Computed values

Ru(0001), with a full layer of H in fcc hollows, recoil ejection of Ru from the surface, kick along the outward normal to Ru, 9 Ru-Ru and 3 Ru-H bonds to the surface, 1.04 Å below the highest atom, 1.01 nm² cell at 0 K, one trajectory at 8.639 eV recoil by r²SCAN molecular dynamics => outward normal displacement of Ru at t = 13.99 fs 0.55 Å, outward normal displacement of Ru at t = 27.19 fs 1.03 Å, outward normal displacement of Ru at t = 42.59 fs 1.55 Å, outward normal displacement of Ru at t = 57.99 fs 2.01 Å, outward normal displacement of Ru at t = 77.79 fs 2.51 Å, outward normal displacement of Ru at t = 104.19 fs 3.03 Å